First-principles data

HSE06 gives LiAgF6 in R-3, No. 148 a calculated smallest direct band-gap energy Eg,dir of 3.42 eV.